DFT-r2SCAN gives Zr4C2Sb [Cmcm, No. 63] a Vzz at the C nucleus of -0.63 ×10²¹ V/m², an asymmetry parameter η of the C EFG tensor of 0.21, a Vzz at the Sb nucleus of -9.37 ×10²¹ V/m², an asymmetry parameter η of the Sb EFG tensor of 0.44, a magnitude of the Sb quadrupole coupling constant of 123 MHz and a highest zero-field quadrupole resonance frequency of the Sb nuclei of 35.7 MHz.
DFT-r2SCAN gives Ba(AsF6)(BF4) [Pnma] a Vzz at the Ba nucleus of 5.86 ×10²¹ V/m², an asymmetry parameter η of the Ba EFG tensor of 0.81, a magnitude of the Ba quadrupole coupling constant of 33.5 MHz, a highest zero-field quadrupole resonance frequency of the Ba nuclei of 18.5 MHz, a Vzz at the B nucleus of -0.037 ×10²¹ V/m² and an asymmetry parameter η of the B EFG tensor of 0.85.
DFT-r2SCAN predicts that LaPdGa2 [R-3m, No. 166] has a Vzz at the La nucleus of 2.39 ×10²¹ V/m², an asymmetry parameter η of the La EFG tensor of 0.00, a magnitude of the La quadrupole coupling constant of 11.9 MHz, a highest zero-field quadrupole resonance frequency of the La nuclei of 2.55 MHz, a Vzz at the Pd nucleus of 1.53 ×10²¹ V/m² and an asymmetry parameter η of the Pd EFG tensor of 0.00.
DFT-r2SCAN gives Y2RuSn [P4/mmm, No. 123] a Vzz at the Y nucleus of -0.57 ×10²¹ V/m², an asymmetry parameter η of the Y EFG tensor of 0.00, a Vzz at the Ru nucleus of 9.52 ×10²¹ V/m², an asymmetry parameter η of the Ru EFG tensor of 0.00, a magnitude of the Ru quadrupole coupling constant of 106 MHz and a highest zero-field quadrupole resonance frequency of the Ru nuclei of 31.8 MHz.